Calculated properties

According to r2SCAN+rVV10, a film of tetragonal YB4 (100) on chalcopyrite CaGeN2 (110) (remark: this method failed a lab check: work of separation) has a work of separation (WoS) of 2.49 J/m^2.
At the r2SCAN+rVV10 with HSE06 band edges level, trigonal AgScSe2 (0001)/cubic Ge (100), lattice match 2 shows a VBM of AgScSe2 relative to Ge of -0.432 eV and a CBM of AgScSe2 relative to Ge of 0.248 eV.